First-principles data

* a Σ5(310) grain boundary in Co, second form, with B in hole 2 and S in hole 3: PET-OMATPES (a learned potential) segregation energy normalized by the number of defects -1.41 eV, grain boundary excess energy -0.547 J m-2, excess free volume 1.24 Å
* AlCl + H3Sn–Cl insertion reaction: MP2 (Psi4) well depth of the reactant complex 21.40 kJ/mol, energy barrier of the insertion reaction 20.15 kJ/mol, reaction energy E_rxn -182.62 kJ/mol
* O-covered Ru(0001) prepared by dosing 3 L of O2 at 350 K: PET-MAD (a learned potential) differential O adsorption energy at the final coverage -3.40 eV, average O adsorption energy -3.46 eV
* O-covered Pt(111) prepared by dosing 300 L of O2 at 600 K: kinetic Monte Carlo on PET-MAD (a learned potential) oxygen coverage θO 0.48 ML
* a Σ3(112) grain boundary in Cu with C in hole 1 and C in hole 3 and its roomy atom taken out and its tight atom taken out: PET-MAD (a learned potential) segregation energy normalized by the number of defects -0.418 eV, grain boundary excess energy 1.37 J m-2, excess free volume 1.40 Å
* O/Tc(0001) adsorption system: PET-MAD (a learned potential) Ead of O at 1/4 ML coverage -4.74 eV, differential O adsorption energy from 1/4 to 1/2 ML -4.41 eV, differential O adsorption energy from 1/2 to 1 ML -4.00 eV, O–surface stretching frequency at 1/4 ML 517 cm^-1
* O2 on Al(111) precovered with 1/2 ML O: r2SCAN (VASP) O2 dissociation barrier 0.00 eV, dissociative adsorption energy of O2 -10.6 eV, work function before O2 adsorption 4.18 eV
* O/Rh(111) at +4% strain: BEEF-vdW (VASP, free layers: 2, layers: 4) Ead of O at 1/4 ML coverage -2.05 eV, work function at 1/4 ML relative to the clean surface 0.52 eV, O–surface stretching frequency at 1/4 ML 392 cm^-1